| Crystal | Symmetry | System | Functional | Remark | Surface energy [J/m2] |
|---|---|---|---|---|---|
| AuNi<sub>2</sub>PtSc<sub>4</sub> (11-20) surface | R-3m | 9.1 Å thin film | hybrid DFT (HSE06) | doubtful: it includes the strain energy of another functional's geometry | 1.27 |
| Cu<sub>4</sub>PdY<sub>5</sub> (110) surface | P4/mmm | 4.9 Å thin film | DFT (r2SCAN) | - | 1.13 |
| NiAl<sub>3</sub> (nickel trialuminide) | Pnma | (001) face, 9.6 Å thin film | SevenNet-0 (machine-learned potential) | - | 0.65 |
| InNb<sub>4</sub>Te<sub>4</sub>Se<sub>4</sub> (001) surface | F-43m | 16.5 Å thin film | r²SCAN+D3(BJ)-ATM | doubtful: it includes the strain energy of another functional's geometry | 0.31 |
| BiSrCs (101) surface | P4/nmm | 9.6 Å thin film | hybrid DFT (HSE06) | - | 0.28 |
| CaPdAgSi2 | I-4m2 | (100) surface, 8.4 Å film | HSEsol | doubtful: it includes the strain energy of another functional's geometry | 1.19 |
| Co7Ga3 | C2/m | (110) surface, 7.6 Å film | SevenNet-l3i5 (machine-learned potential) | - | 1.99 |
| Cd<sub>3</sub>SeTe<sub>2</sub> (010) surface | Cc | 20.2 Å thin film | MACE-MPA-0+D3(BJ) (machine-learned potential) | - | 0.37 |
| ordered Mg<sub>0.2</sub>Cd<sub>0.8</sub>S (11-20) surface | R3m | 4.1 Å thin film | DFT (PBEsol) | - | 0.40 |
| Ba<sub>2</sub>NH (barium hydride nitride) | P-3m1 | (11-20) face, 5.8 Å thin film | DFT (PBEsol) | - | 0.65 |
| Zn<sub>2</sub>Pd<sub>5</sub>Mg (100) surface | I4/mmm | 10.2 Å thin film | DFT (PBEsol) | - | 1.62 |
| Pb<sub>3</sub>O<sub>4</sub> (lead tetroxide) | Pbam | (100) face, 6.8 Å thin film | SevenNet-l3i5 (machine-learned potential) | - | 0.24 |
| La4YSe5 | I4/mmm | (110) surface, 8.9 Å film | vdW-DF2 | doubtful: it includes the strain energy of another functional's geometry | 0.48 |
| HfW3C4 | C2/m | (010) surface, 6.2 Å film | HSEsol+SOC | doubtful: it includes the strain energy of another functional's geometry | 3.18 |
| Cu<sub>2</sub>Pt<sub>2</sub>Y (100) surface | I4/mmm | 3.7 Å thin film | DFT (r2SCAN) | - | 1.52 |
| PbAu<sub>2</sub>Y<sub>2</sub> (100) surface | P4<sub>2</sub>/mnm | 15.9 Å thin film | DFT (PBEsol) | - | 1.29 |